First-principles data

When HfPtSe4 (C2/m) (-1.6% biaxial strain in the (100) plane) is calculated with rev-vdW-DF2, the mean atomic volume is 23.1 Å3/atom.
We ran PET-OMat-S+D3(BJ) (machine-learned potential) on tetragonal CdSnO2 (P4mm) (pressurized to 2 GPa) and found that its mean atomic volume is 15.8 Å3/atom.
We ran DFT-PBE on hexagonal MoNbN2 (P-6m2) and found that its mean atomic volume is 10.4 Å3/atom.
When rhombohedral Au2In3Sn (R3m) is calculated with PET-OMAD-S (machine-learned potential), the mean atomic volume is 23.6 Å3/atom.